Calculations on Ni3 Pt2 (No. 6) with HSE06 yield a calculated bandgap of 0.00 eV.
Calculations on the (11-20) facet of Cu1 Ni1 P2 Sr2 (No. 187) (5.9 Å film) with AM05 (remark: doubtful: it includes the strain energy of another functional's geometry) yield a surface energy γ of 1.19 J/m2.